compound  space group  functional  enthalpy of formation [eV/atom]  experiment
monoclinic HgCl  #15  r2SCAN+rVV10  -0.70  HgCl (I4/mmm): formation enthalpy = -132 kJ/mol, or -0.684 eV/atom (298 K)
orthorhombic Li₂Gd₃Mg₁₃Ru₂  #47  DFT (r2SCAN)  -0.03  -
orthorhombic Sr₂MgBi₂  #72  DFT-PBE  -0.77  -
tetragonal Be₄BAs  #141  DFT (r2SCAN)  -0.03  -